Computed values

[PBEsol, Reuss's bound at 300 K] inverse perovskite Nd3AlN: Reuss-averaged bulk modulus at room temperature (PBEsol) = 80.2 GPa